Simulation summary

- pristine Ru(0001), reaction RuCp2 → C10H9Ru* + H* (by C-H scission; RuCp2 = bis(cyclopentadienyl)ruthenium) at a full inhibitor layer of butylphosphonic acid (bound by BuPO3H2 → PC4H10O3* + ½ H2; 5.7 per nm²), less one molecule per cell,, 1.57 nm² cell: optB88-vdW//r2SCAN+rVV10 (remark: not checked against measurements; the reference layer relaxed to a lower form) reaction energy (from the separated reactants to the adsorbed products) 1.09 eV
- hydroxyl-terminated monoclinic HfO2(-111) with 2.3 terminal and 2.3 bridged OH per nm², band of the Hf-Cl stretch of Cl bonded to Hf (one mode per cell) at the reacting site before the step (O)2HfCl2* + H2O → (O)2HfCl(OH)* + HCl (earlier: HfCl4 binds at O-H and loses Cl as HCl, then the grafted group loses Cl as HCl to another O-H), 1.3 nm² cell: r2SCAN+rVV10 mean length of the stretching bonds 2.345 Å, Cartesian force constant between the bond's two atoms (along the bond) 14.1 eV/Å², share of the named motion in the band 61 %
- one Cu atom on free-standing monolayer 1H-MoSe2 with a vacancy of one Mo and three of its Se neighbours (cut from the upper face): r2SCAN+rVV10 (remark: not checked against measurements; leaving the opening costs more) barrier to pass through the sheet from where it lands (from above) 0.09 eV, barrier to pass through the sheet from where it lands (from below) 0.00 eV
- reaction Al(acac)(CH3)2* → Al(acac)(CH3)* + CH3* on Mo(321), acac: acetylacetonate: optB88-vdW//rev-vdW-DF2 (remark: this method puts whole depositions too far uphill) reaction energy (each species adsorbed separately) -0.47 eV